DFT results

La4InTe3 in I4/mmm, No. 139 was studied in TM, where its D(E) averaged from about 0.4 eV below to about 0.4 eV above EF equals 0.491 states/eV per atom.